Computed values

La2Y2PtCu3 (space group Pmm2) / HSE06 / bulk modulus K: 63 GPa
FePd6Au5 (space group Cmmm, No. 65) / EAM (force field) / bulk modulus K: 180 GPa
W2AlGe3 (space group Amm2, No. 38) / GGA-PBEsol / bulk modulus K: 189 GPa
Bi3GaO6 (space group P21/c) / r²SCAN / bulk modulus K: 140 GPa
Ni7Cu2 (space group P-62m, No. 189) / MACE-MPA-0 (machine-learned potential) / bulk modulus K: 176 GPa
K3Ag3SbAs (space group R3m) / SevenNet-0+D3(BJ) (machine-learned potential) / bulk modulus K: 24 GPa
double perovskite La2NiPtO6 / GGA-PBEsol / bulk modulus K: 173 GPa
Cr2SnSi3 (space group C2, No. 5) / PET-OMat-S (machine-learned potential) / bulk modulus K: 159 GPa